DFT results

Rb4KH5 (R-3m), -3% biaxial strain in the (0001) plane, other dimensions held by DFT (PBEsol) → lowest q = 0 optical phonon frequency ν_opt (minus sign if imaginary) 36.10 cm⁻¹, ε∞ (isotropic average) 3.007, zero-frequency electronic refractive index (directional average) 1.734, optical anisotropy Δn (ne − no) 0.004
FeB-type hafnium monosilicide by MACE-MPA-0 (machine-learned potential) → lowest q = 0 optical phonon frequency ν_opt (minus sign if imaginary) 91.19 cm⁻¹
CdZn2SeTe2 (P2), +2.4% uniaxial strain along [010], other dimensions held by DFT (PBEsol) → lowest q = 0 optical phonon frequency ν_opt (minus sign if imaginary) 25.54 cm⁻¹
lonsdaleite-type tin, -1.5% (0001) biaxial strain by GFN1-xTB (tight binding) → lowest q = 0 optical phonon frequency ν_opt (minus sign if imaginary) 21.43 cm⁻¹
Ti₃Ni₂Zn₃ (P6̄2m) by DFT (PBEsol) → lowest q = 0 optical phonon frequency ν_opt (minus sign if imaginary) 117.1 cm⁻¹
LaAg₂Al₂ (I4/mmm), +1.5% (110) biaxial strain by PET-MAD-S 1.6 (machine-learned potential) (remark: doubtful: it relaxed to a cell whose proportions differ from the given one's by over 8%) → lowest q = 0 optical phonon frequency ν_opt (minus sign if imaginary) 78.93 cm⁻¹
V₂MoO₈ (Cmm2), (001) biaxial strain, ε∥ = +2%, ε⊥ = 0 by DFT (PBEsol) → lowest q = 0 optical phonon frequency ν_opt (minus sign if imaginary) -175.6 cm⁻¹
NbRuIrCo (Pmmm), -1.6% (001) biaxial strain by DFT (PBEsol) → lowest q = 0 optical phonon frequency ν_opt (minus sign if imaginary) 151.9 cm⁻¹
Sr₂TaNbO₇ (Cm), (001) biaxial strain, ε∥ = -4.5%, ε⊥ = 0 by DFT (PBEsol) → lowest q = 0 optical phonon frequency ν_opt (minus sign if imaginary) -47.42 cm⁻¹, ε∞ (isotropic average) 3.534, zero-frequency electronic refractive index (directional average) 1.880
tetragonal scheelite BiVO4 (I41/a), +2% biaxial strain in the (001) plane by DFT (PBEsol) → lowest q = 0 optical phonon frequency ν_opt (minus sign if imaginary) 56.40 cm⁻¹, ε∞ (isotropic average) 7.204, zero-frequency electronic refractive index (directional average) 2.684, optical anisotropy Δn (ne − no) -0.203; vs observed: unstrained BiVO4 (phase not stated): refractive index = 2.45 (at 670 nm, mean index)
AgMnO2 (C2/m), -2% biaxial strain in the (100) plane by r2SCAN meta-GGA (remark: not the ground state) → lowest q = 0 optical phonon frequency ν_opt (minus sign if imaginary) 74.84 cm⁻¹
ScTiS (P4/nmm) by DFT (PBEsol) → lowest q = 0 optical phonon frequency ν_opt (minus sign if imaginary) 123.9 cm⁻¹
Na₂CuAsSe₄ (I4̄2m) by r2SCAN meta-GGA → lowest q = 0 optical phonon frequency ν_opt (minus sign if imaginary) 52.24 cm⁻¹
In3YSb2Te6 (Cm) by HSE06 hybrid DFT → lowest q = 0 optical phonon frequency ν_opt (minus sign if imaginary) 39.84 cm⁻¹
BaSrAsBr (R3m) by PET-OMAD-S (machine-learned potential) → lowest q = 0 optical phonon frequency ν_opt (minus sign if imaginary) 53.70 cm⁻¹, Tr(κL)/3 at 300 K 0.890 W/(m·K), 300 K lattice thermal conductivity (LTC) transverse to the c axis 1.043 W/(m·K), c-axis lattice thermal conductivity at 300 K 0.585 W/(m·K), average lattice thermal conductivity of the isotopically pure crystal at 300 K 0.892 W/(m·K)
NaAgAsCl₆ (C2) by SevenNet-l3i5 (machine-learned potential) → lowest q = 0 optical phonon frequency ν_opt (minus sign if imaginary) 23.82 cm⁻¹
Ta2Se3 (P21/m), -3% biaxial strain in the (010) plane, other dimensions held by r2SCAN meta-GGA → lowest q = 0 optical phonon frequency ν_opt (minus sign if imaginary) 79.05 cm⁻¹
K₂Cd₂OSe₂ (C2/m), +3% (010) biaxial strain by HSE06 hybrid DFT → lowest q = 0 optical phonon frequency ν_opt (minus sign if imaginary) 57.97 cm⁻¹
ZnCuSi (F4̄3m) by DFT (PBEsol) → lowest q = 0 optical phonon frequency ν_opt (minus sign if imaginary) 138.8 cm⁻¹, electron-phonon coupling constant λ 0.363, electron mean free path at 300 K 13.60 nm
CdIn₄P₄Se (R3m) by MACE-MPA-0 (machine-learned potential) → lowest q = 0 optical phonon frequency ν_opt (minus sign if imaginary) 30.17 cm⁻¹
Sr2Cu2Zn (Immm) by PET-OMAD-S (machine-learned potential) → lowest q = 0 optical phonon frequency ν_opt (minus sign if imaginary) 80.36 cm⁻¹
CuInGa₄Se₈ (P4̄2m) by r2SCAN meta-GGA → lowest q = 0 optical phonon frequency ν_opt (minus sign if imaginary) 50.72 cm⁻¹, Tr(κL)/3 at 300 K 6.302 W/(m·K), 300 K lattice thermal conductivity (LTC) transverse to the c axis 6.974 W/(m·K), c-axis lattice thermal conductivity at 300 K 4.957 W/(m·K), average lattice thermal conductivity of the isotopically pure crystal at 300 K 6.417 W/(m·K)
SrAuP (P6̄m2) by DFT (PBEsol) → lowest q = 0 optical phonon frequency ν_opt (minus sign if imaginary) 48.31 cm⁻¹
Cs₂AgTaSe₄ (Fddd), ε_[010] = +2%, uniaxial by DFT (PBEsol) → lowest q = 0 optical phonon frequency ν_opt (minus sign if imaginary) 14.35 cm⁻¹, ε∞ (isotropic average) 4.531, zero-frequency electronic refractive index (directional average) 2.129